{"formula": "LiMoFeAl", "sg": "F4̄3m", "xc": "r2SCAN meta-GGA", "N(EF) [per eV per atom]": 0.045}
{"formula": "MgTaRu₂", "sg": "Fm3̄m", "xc": "r2SCAN meta-GGA", "N(EF) [per eV per atom]": 0.70}
{"formula": "Co3Ga2Al2", "sg": "R-3m", "xc": "r2SCAN meta-GGA", "N(EF) [per eV per atom]": 0.46}
{"formula": "ZrCo₆Ge₆", "sg": "Immm", "xc": "r2SCAN meta-GGA", "N(EF) [per eV per atom]": 0.55}
{"formula": "Mn₂AgAu₈", "sg": "C2/m", "xc": "r2SCAN meta-GGA", "N(EF) [per eV per atom]": 0.32}
{"formula": "Sc₈As₃Se₄S", "sg": "R3̄m", "xc": "r2SCAN meta-GGA", "N(EF) [per eV per atom]": 0.44}
{"formula": "Ba₄IrCuZn₂", "sg": "P6̄m2", "xc": "r²SCAN+rVV10", "N(EF) [per eV per atom]": 0.58}
{"formula": "BaLa₅S₈", "sg": "I4̄", "xc": "r2SCAN meta-GGA", "N(EF) [per eV per atom]": 0.64}